Simulation summary

Q: What does LAK on r2SCAN geometries give for an O atom (bonded to 1 Ga and 2 Zn; 3.65 Å from the defect) at an O vacancy holding one H (charge -1; as H on metal; the missing O was bonded to 2 Ga and 1 Zn; nearest metals Ga at 1.3 Å, Ga at 2.0 Å, Zn at 2.1 Å, Ga at 3.1 Å and Ga at 3.3 Å) in a-GaZnO (Ga:Zn = 2:1) (remark: such values missed their lab check; a learned potential made the glass; metals trap two of the electrons, and in HSE06 such forms are almost never as stable as charge +1)?
A: The C_Q (e²qQ/h) of ¹⁷O is 5.11 MHz.

Q: What does rev-vdW-DF2 give for SiClI_ad → SiCl_ad + I_ad on δ-Ni2Si (100) (Ni-terminated, axes b < a < c) (remark: this method missed its lab check; an adsorbate has partly split; the saddle has no imaginary mode on a rigid slab)?
A: The forward barrier E_a,fwd, referenced to the adsorbed reactant is 0.44 eV.